Calculated properties

ScMg5Cu6 [Cmmm]
functional: r2SCAN
lightness (L*): 89
color coordinate a*: -1
b*: 6
CIE 1976 a,b chroma: 6

Sr2CrOsO6 [R-3]
functional: r²SCAN+U
magnitude of the Cr spin magnetic moment with spin-orbit coupling: 2.28 μB
magnitude of the Os spin magnetic moment with spin-orbit coupling: 1.23 μB
spin contribution to the total magnetic moment with SOC: 0.10 μB per formula unit

Ba2BiNbO6 [C2/m]
functional: r²SCAN shifted to the HSE06 gap + SOC
zero-frequency electronic refractive index: 2.30
optical permittivity ε_opt: 5.30
refractive index n (λ = 589 nm): 2.43
static electronic birefringence: 0.018
Δn(589 nm): 0.012
Vd: 11

Rb3Dy2HoO6 [C2/m]
functional: HSE06
remark: 4f levels left out
calculated smallest direct gap: 5.18 eV

Sc7In [Fm-3m]
functional: r2SCAN
density of states at the Fermi level: 0.83 per eV per atom

C10H11Cl2N3Pd [P-1]
functional: r²SCAN+rVV10
energy above the convex hull: 239 meV per atom
cohesive energy: 4.73 eV per atom
volumetric mass density: 1.99 g/cm3

Y2B5 [P21/c]
functional: r2SCAN
density of states at the Fermi level: 0.18 per eV per atom

ordered Cs1.5Na0.5Re3C3N3S4 [Pmna]
functional: r2SCAN
mean Bader basin volume V_Bader of Cs: 39.5 Å³
mean Bader basin volume V_Bader of Na: 9.9 Å³
mean Bader basin volume V_Bader of Re: 13.3 Å³
mean Bader basin volume V_Bader of C: 12.5 Å³
mean Bader basin volume V_Bader of N: 24.2 Å³
mean Bader basin volume V_Bader of S: 29.0 Å³

ThS2Cl2 [C2/m]
functional: r²SCAN+rVV10
me* at 3° from [10−1]: 0.73 m_0
me* at 5° from [101]: 1.9 m_0
effective mass of electrons along the crystallographic b axis: 2.7 m_0

K3TlU2Te6 [C2/m]
functional: r²SCAN+rVV10
energy above the convex hull: 24 meV per atom
cohesive energy: 3.75 eV per atom
volumetric mass density: 5.81 g/cm3
formation energy per atom including spin-orbit coupling: -1.061 eV per atom

Y2RhGe [P21/m]
functional: r2SCAN
imaginary part of the interband dielectric function at 0.5 eV: 59
imaginary part of the interband dielectric function at 0.75 eV: 32
imaginary part of the interband dielectric function at 1 eV: 43
imaginary part of the interband dielectric function at 1.25 eV: 31
imaginary part of the interband dielectric function at 1.5 eV: 20
imaginary part of the interband dielectric function at 2 eV: 17

ScHfIrPt [F-43m]
functional: r2SCAN
real part of the relative permittivity at 633 nm: -8.2
optical dielectric constant (imaginary part, 633 nm): 6.4

BaMgAg2Ga [Imm2]
functional: r2SCAN
lightness (L*): 82
color coordinate a*: 3
b*: 3
CIE 1976 a,b chroma: 4

K4U3PuS8 [R-3m]
functional: r²SCAN+rVV10
V/N: 27 Å³ per atom

Cu4Zn [C2/m]
functional: r2SCAN
per-atom electron population of the occupied Cu(3d) states: 9.8
Cu 3d-band center vs. EF (occupied states): -3.14 eV
per-atom electron population of the occupied Zn(3d) states: 10
Zn 3d-band center vs. EF (occupied states): -7.80 eV

ordered Ga1.5Al0.5Cl3 [Cmc21]
functional: r²SCAN+rVV10
V/N: 28 Å³ per atom